Formula  Case  Theory  Remark  ¹⁷O quadrupole coupling C_Q (eQV_zz/h) [MHz]
a-InGaZnO₄ at a low density of 4.75 g/cm³  O atom (bonded to 2 In and 1 Ga; 2.79 Å from the defect) at interstitial H (charge -1; as H on metal; nearest metals Ga at 1.6 Å, In at 2.3 Å, Zn at 2.7 Å, Ga at 3.0 Å and Ga at 3.0 Å)  LAK on r2SCAN geometries  such values missed their lab check; a learned potential made the glass; usually not the lowest form at this charge; includes a lasting rearrangement of the glass  4.64